Computed values

Formula; Space group; Theory; Result
rhombohedral Ir3Ga4; R-3m, no. 166; DFT-r2SCAN; "reflectance (450 nm) 49 %; reflectance (550 nm) 51 %; reflectance (633 nm) 46 %; reflectance (650 nm) 45 %"
tetragonal CoRhGa2; P4/mmm, no. 123; DFT-r2SCAN; "states at the Fermi level per eV per atom of its element (Co 3d) 0.47; states at the Fermi level per eV per atom of its element (Rh 4d) 0.52; states at the Fermi level per eV per atom of its element (Ga 4s) 0.015; states at the Fermi level per eV per atom of its element (Ga 4p) 0.14"
monoclinic Au4Zn2Sn3; C2/m, no. 12; DFT-r2SCAN; "mean Bader basin volume (Au) 23.0 Å³; mean Bader basin volume (Zn) 14.0 Å³; mean Bader basin volume (Sn) 22.8 Å³"
monoclinic WMo4Al; C2/m, no. 12; DFT-r2SCAN; "nearest neighbours (Mo–Mo) 2.67 Å; nearest neighbours (W–Mo) 2.72 Å; nearest neighbours (Mo–Al) 2.74 Å"
orthorhombic ordered BaMg2.5Zn2.5; Pmmm, no. 47; DFT-r2SCAN; "permittivity at 633 nm (ε1) -11; permittivity at 633 nm (ε2) 15"
tetragonal SrCaCuO2Br2; I4mm, no. 107; r2SCAN+rVV10; hole mass (in the ab plane) 0.39 m_e
trigonal NiPd2F9; P321, no. 150; r2SCAN+U; "other spins edge below the valence band top 1.32 eV; other spins edge above the conduction band bottom 0.22 eV"
tetragonal In12GeBi3; P4/mmm, no. 123; DFT-r2SCAN; "plasma frequency 7.19 eV; rms Fermi velocity 11.0 ×10⁵ m/s; resistivity times mean free path 11.1 ×10⁻¹⁶ Ω m²; lowest plasma frequency 7.09 eV; highest plasma frequency 7.38 eV; resistivity times mean free path along best axis 11.1 ×10⁻¹⁶ Ω m²"